Simulation summary

With r2SCAN+rVV10 with HSE06 band edges, we obtain for the HfTe2(0001) (P-3m1)/BeTe(111)A (F-43m) interface, coincidence cell 3 (remark: this method failed a lab check: a barrier's change between two metals on one substrate) a φ_Bn of 2.36 eV and a φ_Bp of 0.0227 eV. With r2SCAN+rVV10 with HSE06 band edges, we obtain for a RuAl(110)/Zr-terminated CaZrO3(010) stack a φ_Bn of 2.07 eV.